Calculations on Sc2InN3 in Immm (-3% uniaxial strain along [010], other dimensions held) with PBE yield an average electron effective mass of 0.42 m0.
With PBE, we obtain for Hg2Ag4Cl5Br in P3m1 (on the lattice of Au2Ag4Cl5Br) (remark: doubtful: the gap is so narrow that the bands may be inverted) a hole effective mass mh* harmonically averaged over directions of 1.363 m0.